First-principles data

Crystal & Space group & Functional & Result \\
\hline
Ca$_2$CdO$_2$Cl$_2$ & C2/m & r²SCAN & C$_{11}$ 108 GPa; C$_{12}$ 30.3 GPa; C$_{13}$ 41.0 GPa; C$_{22}$ 91.4 GPa; C$_{23}$ 39.0 GPa; C$_{33}$ 79.6 GPa \\
AlPO$_4$ & P2$_1$ & r²SCAN & C$_{46}$ 2.2 GPa \\
LaCrSbO$_6$ & Cc & r²SCAN+U & C$_{44}$ 56.5 GPa; C$_{55}$ 52.3 GPa; C$_{66}$ 71.1 GPa; C$_{15}$ -25.8 GPa; C$_{25}$ 27.2 GPa; C$_{35}$ 2.8 GPa \\
Li$_4$TiO$_4$ & Cmcm & r²SCAN & C$_{44}$ 51.5 GPa; C$_{55}$ 47.3 GPa; C$_{66}$ 30.5 GPa \\
Y3BiO6 & R-3 & r²SCAN & C$_{11}$ 219 GPa; C$_{12}$ 87.8 GPa; C$_{13}$ 114 GPa; C$_{33}$ 199 GPa; C$_{44}$ 55.6 GPa; C$_{14}$ 0.1 GPa \\
Sc4CoRh3 & Pmmm & r²SCAN & C$_{44}$ 63.5 GPa; C$_{55}$ 59.9 GPa; C$_{66}$ 60.3 GPa \\
Sr4Mg3 & I4/mmm & r²SCAN & C$_{11}$ 29.1 GPa; C$_{12}$ 9.5 GPa; C$_{13}$ 13.7 GPa; C$_{33}$ 27.2 GPa; C$_{44}$ 13.8 GPa; C$_{66}$ 14.6 GPa \\
Ca$_2$Ni$_3$O$_8$ & C2/m & r²SCAN+U & C$_{44}$ 81.9 GPa; C$_{55}$ 75.9 GPa; C$_{66}$ 29.9 GPa; C$_{15}$ -1.9 GPa; C$_{25}$ -0.1 GPa; C$_{35}$ -9.4 GPa \\
V6Mo & R-3 & r²SCAN & C$_{15}$ 21.1 GPa \\
V$_2$RhAl$_2$ & I4/mmm & r²SCAN & C$_{11}$ 291 GPa; C$_{12}$ 133 GPa; C$_{13}$ 117 GPa; C$_{33}$ 297 GPa; C$_{44}$ 116 GPa; C$_{66}$ 129 GPa \\
Co2RuZnC & P4/mmm & r²SCAN & C$_{11}$ 378 GPa; C$_{12}$ 126 GPa; C$_{13}$ 109 GPa; C$_{33}$ 503 GPa; C$_{44}$ 78.8 GPa; C$_{66}$ 59.0 GPa \\
CaCr$_4$(PO$_4$)$_4$ & P1 & r²SCAN+U & C$_{11}$ 131 GPa; C$_{12}$ 28.0 GPa; C$_{13}$ 47.4 GPa; C$_{22}$ 202 GPa; C$_{23}$ 42.3 GPa; C$_{33}$ 183 GPa \\
La$_3$Ir$_4$Ga$_2$ & C2/m & r²SCAN & C$_{11}$ 147 GPa; C$_{12}$ 94.9 GPa; C$_{13}$ 98.7 GPa; C$_{22}$ 172 GPa; C$_{23}$ 87.7 GPa; C$_{33}$ 152 GPa \\
BaNi2Ga3 & Cmcm & r²SCAN & C$_{44}$ 67.5 GPa; C$_{55}$ 52.4 GPa; C$_{66}$ 42.0 GPa \\
V2P4S13 & P-1 & r²SCAN+rVV10 & C$_{24}$ -9.6 GPa; C$_{25}$ 0.8 GPa; C$_{26}$ 6.6 GPa; C$_{34}$ -1.4 GPa; C$_{35}$ 8.3 GPa; C$_{36}$ -4.9 GPa \\
Hf5Rh3 & P4/mmm & r²SCAN & C$_{11}$ 238 GPa; C$_{12}$ 143 GPa; C$_{13}$ 129 GPa; C$_{33}$ 207 GPa; C$_{44}$ 64.6 GPa; C$_{66}$ 71.4 GPa \\